the (110) Hf2NbAl surface (space group Cmcm, #63) was studied in r²SCAN, where its surface formation energy equals 1.97 J/m². The (100) surface of GeTe (space group Pnma) was studied in r2SCAN+D4, where its surface formation energy equals 0.19 J/m². Within r²SCAN, VMnGa5 (space group Cmmm, #65) is found to have a maximum local magnetic moment of 3.01 Bohr magnetons, a μ0M of 0.33 T, a magnitude of the spin polarisation of the Fermi-level density of states of 16 % and an energy advantage of parallel spin alignment over the best alternative arrangement of 10 meV per magnetic atom. Rb2AgTbCl6 (space group Fm-3m, #225) was studied in r2SCAN+rVV10, where its ΔEf equals -2.17 eV atom⁻¹.